Computed values

Formula; Case; Functional; Remark; Result
α-cristobalite SiO2(101) with 4.9 single silanols per nm²; "etch step (*O)SiF3 + MeOH(g) → *OH + SiF3(OCH3)(g) (MeOH breaking the last Si-O back bond; once the site has reacted with 2 HF), 1.63 nm² cell"; RPBE//r2SCAN+rVV10; "r2SCAN+rVV10 missed its lab check on barriers; a higher saddle may lie on the way; the saddle covers only a later part of the step"; "activation energy from the adsorbed state 2.01 eV; TS energy relative to isolated reactants 1.70 eV"
Si(100) (2×1) reconstructed surface with every dimer atom capped by one H; "reaction BuPO3H2 → O2P(OH)Bu* + H* (by O-H scission, opening one of the surface's Si-Si bonds; BuPO3H2 = butylphosphonic acid), lateral cell area: 1.18 nm²"; ωB97M-V//r2SCAN+rVV10; "r2SCAN+rVV10 missed its lab check on barriers; a lower path may exist"; "activation barrier from the adsorbed state 1.16 eV; ETS relative to the separated reactants 0.36 eV"
clean (110) surface of tungsten; reaction CF3C2H4SH → C3H4F3S* + H* (by C-H scission), lateral cell area: 1.13 nm²; RPBE//r2SCAN+rVV10; r2SCAN+rVV10 missed its lab check on barriers; "activation barrier from the adsorbed state 1.06 eV; ETS relative to the separated reactants 0.30 eV"
otherwise clean pseudomorphic Si₀.₅Ge₀.₅(001)-2×1 on Si (−2.0% in-plane strain); "reaction BCl2* → BCl* + Cl* (decomposition of an adsorbed fragment; the group's Cl moves to a surface Si atom that is two bonds from its site, and its B atom bonds to a surface Ge atom that is two bonds from its site) at the two atoms of one dimer (Si-BCl2 and Si-Cl), 2.36 nm² slab cell"; HSE06-D3(BJ)//r2SCAN+rVV10; "r2SCAN+rVV10 missed its lab check on barriers; a state with two lone dangling bonds may have a lower, spin-polarized form; one random arrangement of the alloy"; "activation energy from the start of the reaction path 0.81 eV; reverse activation barrier Ea(rev) 0.62 eV"
amorphous HfO2 with 6.7 F per nm²; ligand transfer F* + Hacac → acac* + HF, which hands acac to a top Hf atom (originally bonded to 5 F and 1 O), 1.19 nm² cell; HSE06-D3(BJ)//r2SCAN+rVV10; "r2SCAN+rVV10 missed its lab check on barriers; a higher saddle may lie on the way; one patch of a glass that a learned potential made; the barrier may be largely the molecule's release from another site; the saddle may be that of another motion; the surface is metastable, as it has a lower form"; "activation energy from the adsorbed state 1.26 eV; transition state energy with respect to the separated reactants -0.36 eV; activation energy of the reverse reaction, measured from an intermediate 0.51 eV"
clean GaAs(001) with the c(4×4)β reconstruction; reaction PH2C(CH3)3(g) → PHC(CH3)3* + H* (dissociative adsorption) at the two atoms of one dimer (bare As and bare As), at the center dimer of a dimer block, 1.28 nm² supercell; HSE06-D3(BJ)//r2SCAN+rVV10; r2SCAN+rVV10 missed its lab check on barriers; "activation energy from the adsorbed state 2.06 eV; ETS relative to separated reactants 1.38 eV; effective energy barrier (largest climb from any state to any later state on the path) 2.06 eV"
a-Si₃N₄ (NH₂ areal density = 4.3 nm⁻², NH areal density = 4.3 nm⁻²); etch step (*N)3SiF + HF(g) + NH3(g) → (*N)2SiF2 + *NH + NH3(g) (HF breaking the Si-N back bond, with NH3 as the proton's relay), site: Si, initial bonds: F 1.60 Å, N 1.73 Å, N 1.76 Å, N 1.78 Å, bond broken: 1.73 Å, cell area: 1.16 nm²; RPBE//r2SCAN+rVV10; "r2SCAN+rVV10 missed its lab check on barriers; a higher saddle may lie on the way; its edge-sharing tetrahedra may be unusually reactive; one patch of a glass that a learned potential made; one site of one small amorphous model; other bonds change too; the surface is metastable, as it has a lower form"; "activation energy from the adsorbed state 1.35 eV; TS energy relative to isolated reactants 0.65 eV; reverse activation barrier measured from an intermediate state 0.69 eV; overall reaction barrier, taken as the greatest climb from any state to a later one on the energy profile including desorption 1.55 eV"
TiN(111) terminated by a full O overlayer where the next N plane would sit, with one H per three O; reaction O-H* + RuCp2 → O-Ru(C5H5)* + CpH (RuCp2 = bis(cyclopentadienyl)ruthenium), lateral cell area: 0.93 nm²; r2SCAN+rVV10; "this method missed its lab check on barriers; the path was followed in a higher electronic state"; "activation barrier from the adsorbed state 2.40 eV; ETS relative to the separated reactants 1.44 eV"
hydroxylated monoclinic ZrO2(-111), with 4.5 bridging OH per nm²; "reaction O-Zr(C5H5)(NMe2)2* → O-Zr(C5H5)(NMeCH2)* + HNMe2 (hydrogen transfer between ligands; following O-H* + ZrCp(NMe2)3 → O-Zr(C5H5)(NMe2)2* + HNMe2; the grafted Zr is bonded to two O of the surface), 1.33 nm² cell"; rev-vdW-DF2//r2SCAN+rVV10; not checked against measurements; "activation energy Ea 1.94 eV; reverse barrier height with respect to the products in their adsorbed state 0.27 eV; energetic span of the reaction path, desorption included (largest rise from any state to a later one) 2.23 eV"
clean (0001) surface of cobalt; "reaction AcOH → C2H3O2* + H* (by C-H scission; AcOH = acetic acid), lateral cell area: 0.84 nm²"; rev-vdW-DF2//r2SCAN+rVV10; r2SCAN+rVV10 missed its lab check on barriers; "activation barrier from the adsorbed state 0.87 eV; ETS relative to the separated reactants 0.15 eV"
otherwise H-saturated Ge(111); reaction CH3* + H* → CH4(g) (recombinative desorption) at two neighbouring top atoms (Ge-CH3 and Ge-H), 1.25 nm² slab cell; HSE06-D3(BJ)//r2SCAN+rVV10; r2SCAN+rVV10 missed its lab check on barriers; "activation energy Ea 2.72 eV; reverse barrier height with respect to the products in their adsorbed state 1.59 eV"